{"compound": "Sr₂Pd₃ZnGe₄", "space_group": "P4̄m2", "method": "r²SCAN", "Bader volume averaged over Sr sites [Å^3]": 18.2, "Bader volume averaged over Pd sites [Å^3]": 21.8, "Bader volume averaged over Zn sites [Å^3]": 16.2, "Bader volume averaged over Ge sites [Å^3]": 20.1}
{"compound": "Sr₅Pt₂", "space_group": "C2/c", "method": "r²SCAN", "Bader volume averaged over Sr sites [Å^3]": 27.8, "Bader volume averaged over Pt sites [Å^3]": 54.7}
{"compound": "K₂GeTe₄", "space_group": "P2₁/c", "method": "r2SCAN+rVV10", "Bader volume averaged over K sites [Å^3]": 23.0, "Bader volume averaged over Ge sites [Å^3]": 20.2, "Bader volume averaged over Te sites [Å^3]": 47.7}
{"compound": "RhPdSb4", "space_group": "P21/c", "method": "r²SCAN", "Bader volume averaged over Rh sites [Å^3]": 19.5, "Bader volume averaged over Pd sites [Å^3]": 20.1, "Bader volume averaged over Sb sites [Å^3]": 24.1}
{"compound": "Li₃Pa₃VSe₈", "space_group": "R3̄m", "method": "r²SCAN", "Bader volume averaged over Li sites [Å^3]": 4.0, "Bader volume averaged over Pa sites [Å^3]": 21.4, "Bader volume averaged over V sites [Å^3]": 12.5, "Bader volume averaged over Se sites [Å^3]": 34.5}
{"compound": "Y3Rh9B2As", "space_group": "P-3m1", "method": "r²SCAN", "Bader volume averaged over Y sites [Å^3]": 14.2, "Bader volume averaged over Rh sites [Å^3]": 18.7, "Bader volume averaged over B sites [Å^3]": 6.3, "Bader volume averaged over As sites [Å^3]": 13.4}
{"compound": "C₈H₂₄O₄P₂S", "space_group": "P4₂/nmc", "method": "r2SCAN+rVV10", "Bader volume averaged over C sites [Å^3]": 12.7, "Bader volume averaged over H sites [Å^3]": 5.4, "Bader volume averaged over P sites [Å^3]": 6.2, "Bader volume averaged over O sites [Å^3]": 17.4, "Bader volume averaged over S sites [Å^3]": 3.6}
{"compound": "Ba₂AgAl", "space_group": "P2₁/m", "method": "r²SCAN", "Bader volume averaged over Ba sites [Å^3]": 35.0, "Bader volume averaged over Ag sites [Å^3]": 41.0, "Bader volume averaged over Al sites [Å^3]": 37.1}